Computed values

| compound | case | method | remark | result |
|---|---|---|---|---|
| BCl3 on clean CoSi2(111) with a Si-Co-Si trilayer termination | undissociated, 0.91 molecules/nm² | r2SCAN+rVV10 | at best metastable, as a reacted form is lower in r2SCAN+rVV10 | shortest Cl-Si bond length between adsorbate and surface 2.36 Å; shortest B-Co bond length between adsorbate and surface 2.01 Å; maximum adsorption-induced B–Cl bond length change 0.220 Å |
| SiH3Cl adsorbed on Si-terminated tetragonal MoSi2(112) precovered with 12.1 O per nm² | 1.24 nm² cell | rev-vdW-DF2 | the surface itself rearranges; the layer has a lower arrangement that the search missed; may include a further rebuilding of the surface | minimum adsorbate–surface Cl–Si distance 2.52 Å; silicon–hydrogen bond length in the adsorbate 1.48 Å; silicon–chlorine bond length in the adsorbate 2.14 Å |